Computed values

ZrCl3 in P63/mcm by r2SCAN+rVV10 -> crystal density 3.13 g/cm³, energy relative to competing phases 9 meV/atom, cohesive energy Ec 4.59 eV per atom [experimental value: ZrCl3 (phase not stated): density 3.05 g/cm³]
TaSiICl7 in P1 by r2SCAN+rVV10 -> volume per atom 28 Å³/atom
W₂HfO₈ in P3̄m1 by HSE -> E_f -2.5 eV per atom
ScGa5(BO3)6 in P-1 by r²SCAN -> net magnetization 0.0 μ_B/atom
SrS₂ in I4/mcm by r2SCAN+rVV10 -> net magnetization 0.0 μ_B/atom
Mn₂VO₇P in Cm by r2SCAN+U -> volume per atom 12 Å³/atom
TaBr₂F₂ in P2₁/c by r2SCAN+rVV10 -> E_f -2.1 eV per atom
ordered Hg₀.₇₅Zn₀.₂₅Cl in P1̄ by r2SCAN+D4 -> computed band gap Eg 2.1 eV
chalcopyrite MgGeP₂ by HSE -> net magnetization 0.0 μ_B/atom
Ni₅Mg₄Si₃ in Amm2 by r²SCAN -> rigidity modulus 83 GPa, Young's modulus of elasticity 208 GPa
VNaN₂ in C2/c by r2SCAN+rVV10 -> crystal density 2.31 g/cm³, cohesive energy Ec 4.66 eV per atom
CrMn₂TlO₆ in Cm by r2SCAN+rVV10 -> volume per atom 14 Å³/atom